Calculated properties

Na3AlCSe (Ima2), +2% biaxial strain in the (001) plane | DFT-PBEsol | volume 20.4 Å3/atom
ordered Cd₀.₇₅Hg₀.₂₅Te (Cm) | PET-OMAD-S (machine-learned potential) | volume 34.3 Å3/atom